Calculations on an O atom (neighbours Ga at 1.87 Å (which has 4 O), Ga at 1.92 Å (5 O), In at 2.10 Å (6 O); 2.48 Å from the defect) at an O vacancy (charge +2; the missing O was bonded to 1 In and 2 Ga; nearest metals Ga at 2.1 Å, In at 2.2 Å, Ga at 2.6 Å, Ga at 2.8 Å and In at 3.6 Å) in In-Ga-O in the amorphous phase (In:Ga at. ratio 2:1) with LAK on r2SCAN geometries (remark: such values missed their lab check; a learned potential made the glass; includes a lasting rearrangement of the glass) yield a ¹⁷O quadrupolar coupling constant C_Q of 4.92 MHz and an asymmetry parameter of the nuclear quadrupole interaction of 0.34.
With r²SCAN, we obtain for an O atom (bonded to 1 Ga and 2 Zn; 3.32 Å from the defect) at an O vacancy (charge +2; the missing O was bonded to 3 Ga; nearest metals Ga at 2.1 Å, Ga at 2.1 Å, Ga at 2.6 Å, Ga at 2.8 Å and Zn at 2.9 Å) in Ga-Zn-O in the amorphous phase (Ga:Zn at. ratio 2:1) (remark: such values missed their lab check; a learned potential made the glass) a ¹⁷O quadrupolar coupling constant C_Q of 3.52 MHz and an asymmetry parameter of the nuclear quadrupole interaction of 0.33.
With r²SCAN, we obtain for an O atom (bonded to 3 In and 1 Zn; 2.77 Å from the defect) at an O vacancy (charge +2; the missing O was bonded to 4 In; nearest metals In at 2.4 Å, In at 2.5 Å, In at 2.5 Å, In at 2.7 Å and Zn at 3.5 Å) in In-Zn-O in the amorphous phase (In:Zn at. ratio 2:1) (remark: such values missed their lab check; a learned potential made the glass) a ¹⁷O quadrupolar coupling constant C_Q of -3.19 MHz and an asymmetry parameter of the nuclear quadrupole interaction of 0.80.
With r²SCAN, we obtain for an O atom (bonded to 2 Ga and 1 Zn; 3.14 Å from the defect) at an O vacancy (charge +2; the missing O was bonded to 3 Ga; nearest metals Ga at 1.5 Å, Ga at 2.0 Å, Ga at 2.8 Å, Ga at 3.0 Å and Ga at 3.4 Å) in Ga-Zn-O in the amorphous phase (Ga:Zn at. ratio 5:1) (remark: such values missed their lab check; a learned potential made the glass) a ¹⁷O quadrupolar coupling constant C_Q of 4.18 MHz and an asymmetry parameter of the nuclear quadrupole interaction of 0.17.
Calculations on an O atom (bonded to 3 Ga; 2.43 Å from the defect) at interstitial H (charge +1; as a hydroxyl; nearest metals Ga at 2.5 Å, In at 2.6 Å, Ga at 2.6 Å, Ga at 2.7 Å and In at 2.8 Å) in amorphous In-Ga oxide (In:Ga = 1:1) with LAK on r2SCAN geometries (remark: such values missed their lab check; a learned potential made the glass; includes a lasting rearrangement of the glass) yield a ¹⁷O quadrupolar coupling constant C_Q of 5.87 MHz.
Calculations on an O atom (bonded to 4 Zn; 3.71 Å from the defect) at an O vacancy (charge +2; the missing O was bonded to 1 Ga and 3 Zn; nearest metals Ga at 2.0 Å, Zn at 2.1 Å, Zn at 2.6 Å, Zn at 2.7 Å and Ga at 3.2 Å) in Ga-Zn-O in the amorphous phase (Ga:Zn at. ratio 1:5) with LAK on r2SCAN geometries (remark: such values missed their lab check; a learned potential made the glass) yield a ¹⁷O quadrupolar coupling constant C_Q of 2.53 MHz.
Calculations on an O atom (bonded to 1 In, 2 Ga and 1 Zn; 3.52 Å from the defect) at an O vacancy holding one H (charge +1; as H on metal; the missing O was bonded to 1 In, 1 Ga and 2 Zn; nearest metals Zn at 1.8 Å, Zn at 1.9 Å, In at 2.2 Å, Ga at 2.3 Å and Zn at 3.4 Å) in amorphous In-Ga-Zn-O (In:Ga:Zn = 2:1:3) with r²SCAN (remark: such values missed their lab check; a learned potential made the glass) yield a ¹⁷O quadrupolar coupling constant C_Q of 2.28 MHz and an asymmetry parameter of the nuclear quadrupole interaction of 0.82.
Calculations on an O atom (bonded to 1 In, 1 Ga and 2 Zn; to 1 Ga and 2 Zn without the defect; 3.55 Å from the defect) at interstitial H (charge -1; as a hydroxyl; nearest metals Zn at 2.5 Å, Ga at 2.5 Å, Zn at 2.5 Å, Ga at 2.7 Å and Zn at 3.0 Å) in amorphous In-Ga-Zn oxide (In:Ga:Zn = 1:3:6) with HSE06 on r2SCAN geometries (remark: such values missed their lab check; a learned potential made the glass; metals trap two of the electrons, and in HSE06 such forms are almost never as stable as charge +1; includes a lasting rearrangement of the glass) yield a ¹⁷O quadrupolar coupling constant C_Q of -2.49 MHz.
With LAK on r2SCAN geometries, we obtain for an O atom (bonded to 1 In and 2 Ga; 3.22 Å from the defect) at an O vacancy (charge +2; the missing O was bonded to 3 Ga; nearest metals Ga at 1.8 Å, Ga at 2.3 Å, Ga at 2.4 Å, Ga at 2.5 Å and In at 3.5 Å) in In-Ga-O in the amorphous phase (In:Ga at. ratio 1:5) (remark: such values missed their lab check; a learned potential made the glass) a ¹⁷O quadrupolar coupling constant C_Q of 5.45 MHz.
Calculations on an O atom (bonded to 2 Ga and 1 Zn; 3.23 Å from the defect) at an O vacancy holding one H (charge +1; as H on metal; the missing O was bonded to 3 Ga; nearest metals Ga at 1.9 Å, Ga at 2.4 Å, Ga at 2.8 Å, Zn at 2.9 Å and Zn at 3.4 Å) in Ga-Zn-O in the amorphous phase (Ga:Zn at. ratio 1:1) with HSE06 on r2SCAN geometries (remark: such values missed their lab check; a learned potential made the glass) yield a ¹⁷O quadrupolar coupling constant C_Q of -3.37 MHz.
With HSE06 on r2SCAN geometries, we obtain for an O atom (bonded to 1 In and 3 Zn; 4.00 Å from the defect) at interstitial H (charge +1; as a hydroxyl; nearest metals Zn at 2.4 Å, Zn at 2.5 Å, Zn at 2.6 Å, Zn at 2.7 Å and In at 2.7 Å) in In-Zn-O in the amorphous phase (In:Zn at. ratio 1:2) (remark: such values missed their lab check; a learned potential made the glass) a ¹⁷O quadrupolar coupling constant C_Q of -3.03 MHz.
Calculations on an O atom (bonded to 1 In and 2 Ga at 1.81 to 2.14 Å) in In-Ga-O in the amorphous phase (In:Ga at. ratio 1:2) (pristine, quenched model 6) with HSE06 on r2SCAN geometries (remark: such values missed their lab check; a learned potential made the glass) yield a ¹⁷O quadrupolar coupling constant C_Q of 5.37 MHz.
Calculations on an O atom (bonded to 3 In and 1 Ga; to 2 In and 1 Ga without the defect; 3.04 Å from the defect) at an O vacancy with one H 3.4 Å away (charge -1; as H on metal; the missing O was bonded to 3 In and 1 Zn; the metals nearest to the vacant site are Ga at 1.6 Å, In at 1.7 Å, In at 2.4 Å, Zn at 3.0 Å and In at 3.6 Å) in amorphous In-Ga-Zn-O (In:Ga:Zn = 2:1:1) with LAK on r2SCAN geometries (remark: such values missed their lab check; a learned potential made the glass; metals trap two of the electrons, and in HSE06 such forms are almost never as stable as charge +1) yield a ¹⁷O quadrupolar coupling constant C_Q of 3.79 MHz.
Calculations on an O atom (bonded to 1 In and 3 Zn; 3.70 Å from the defect) at an O vacancy holding two H (charge 0; as two H on metals; the missing O was bonded to 4 Zn; nearest metals Zn at 1.7 Å, Zn at 2.0 Å, Zn at 2.5 Å, Zn at 3.1 Å and Zn at 3.4 Å) in In-Zn-O in the amorphous phase (In:Zn at. ratio 1:3) with LAK on r2SCAN geometries (remark: such values missed their lab check; a learned potential made the glass; includes a lasting rearrangement of the glass) yield a ¹⁷O quadrupolar coupling constant C_Q of 1.75 MHz.
Calculations on an O atom (bonded to 3 In; 3.73 Å from the defect) at an O vacancy holding one H (charge -1; as H on metal; the missing O was bonded to 3 In and 1 Zn; nearest metals In at 2.0 Å, In at 2.0 Å, Zn at 2.3 Å, In at 2.5 Å and In at 3.7 Å) in amorphous In-Ga-Zn-O (In:Ga:Zn = 5:1:3) with HSE06 on r2SCAN geometries (remark: such values missed their lab check; a learned potential made the glass; it may ionize in a larger cell; metals trap two of the electrons, and in HSE06 such forms are almost never as stable as charge +1) yield a ¹⁷O quadrupolar coupling constant C_Q of 6.47 MHz.
With HSE06 on r2SCAN geometries, we obtain for an O atom (bonded to 4 In; 2.86 Å from the defect) at interstitial H (charge -1; as a hydroxyl; nearest metals Zn at 2.4 Å, In at 2.6 Å, In at 2.6 Å, In at 2.7 Å and In at 2.9 Å) in In-Zn-O in the amorphous phase (In:Zn at. ratio 5:1) (remark: such values missed their lab check; a learned potential made the glass; metals trap two of the electrons, and in HSE06 such forms are almost never as stable as charge +1; includes a lasting rearrangement of the glass) a ¹⁷O quadrupolar coupling constant C_Q of -2.57 MHz.
With r²SCAN, we obtain for an O atom (bonded to 2 In, 1 Ga and 1 Zn at 1.91 to 2.21 Å) in amorphous In-Ga-Zn-O (In:Ga:Zn = 4:1:1) (pristine, quenched model 5) (remark: such values missed their lab check; a learned potential made the glass) a ¹⁷O quadrupolar coupling constant C_Q of -0.84 MHz and an asymmetry parameter of the nuclear quadrupole interaction of 0.32.
Calculations on an O atom (bonded to 3 Ga at 1.87 to 2.07 Å) in Ga2O3 in the amorphous phase (pristine, quenched model 7) with r²SCAN (remark: such values missed their lab check; a learned potential made the glass; the sign means little, as η is near 1) yield a ¹⁷O quadrupolar coupling constant C_Q of -4.71 MHz and an asymmetry parameter of the nuclear quadrupole interaction of 0.92.
With r²SCAN, we obtain for an O atom (bonded to 2 In and 1 Zn at 1.91 to 2.06 Å) in amorphous In-Ga-Zn-O (In:Ga:Zn = 2:1:2) (pristine, quenched model 5) (remark: such values missed their lab check; a learned potential made the glass) a ¹⁷O quadrupolar coupling constant C_Q of 4.88 MHz and an asymmetry parameter of the nuclear quadrupole interaction of 0.65.
With LAK on r2SCAN geometries, we obtain for an O atom (bonded to 2 Ga and 1 Zn; 2.97 Å from the defect) at interstitial H (charge -1; as a hydroxyl; nearest metals Ga at 2.4 Å, Ga at 2.7 Å, Ga at 2.7 Å, Zn at 2.7 Å and Zn at 2.7 Å) in amorphous In-Ga-Zn-O (In:Ga:Zn = 1:3:2) (remark: such values missed their lab check; a learned potential made the glass; metals trap two of the electrons, and in HSE06 such forms are almost never as stable as charge +1; includes a lasting rearrangement of the glass) a ¹⁷O quadrupolar coupling constant C_Q of 5.05 MHz.
With r²SCAN, we obtain for an O atom (bonded to 1 In and 2 Ga; 2.97 Å from the defect) at interstitial H (charge -1; as a hydroxyl; nearest metals Ga at 2.5 Å, In at 2.7 Å, In at 2.9 Å, In at 2.9 Å and In at 3.0 Å) in amorphous In-Ga-Zn-O (In:Ga:Zn = 3:2:1) (remark: such values missed their lab check; a learned potential made the glass; it may ionize in a larger cell; metals trap two of the electrons, and in HSE06 such forms are almost never as stable as charge +1; includes a lasting rearrangement of the glass) a ¹⁷O quadrupolar coupling constant C_Q of 4.07 MHz and an asymmetry parameter of the nuclear quadrupole interaction of 0.66.
With r²SCAN, we obtain for an O atom (bonded to 2 In, 1 Ga and 1 Zn; 3.96 Å from the defect) at an O vacancy (charge 0; the missing O was bonded to 1 In and 2 Ga; nearest metals In at 1.5 Å, Ga at 1.6 Å, Ga at 2.4 Å, Zn at 2.7 Å and In at 3.4 Å) in amorphous In-Ga-Zn-O (In:Ga:Zn = 3:1:1) (remark: such values missed their lab check; a learned potential made the glass; the sign means little, as η is near 1) a ¹⁷O quadrupolar coupling constant C_Q of 2.78 MHz and an asymmetry parameter of the nuclear quadrupole interaction of 0.96.
With r²SCAN, we obtain for an O atom (bonded to 4 In at 2.11 to 2.23 Å) in In2O3 in the amorphous phase (pristine, quenched model 5) (remark: such values missed their lab check; a learned potential made the glass) a ¹⁷O quadrupolar coupling constant C_Q of -2.64 MHz and an asymmetry parameter of the nuclear quadrupole interaction of 0.75.
With HSE06 on r2SCAN geometries, we obtain for an O atom (bonded to 2 In and 2 Ga; 3.56 Å from the defect) at an O vacancy holding one H (charge -1; as H on metal; the missing O was bonded to 3 In and 1 Zn; nearest metals In at 2.1 Å, In at 2.1 Å, In at 2.4 Å, Zn at 2.4 Å and Zn at 3.0 Å) in InGaZnO4 in the amorphous phase (remark: such values missed their lab check; a learned potential made the glass; it may ionize in a larger cell; metals trap two of the electrons, and in HSE06 such forms are almost never as stable as charge +1) a ¹⁷O quadrupolar coupling constant C_Q of 1.94 MHz.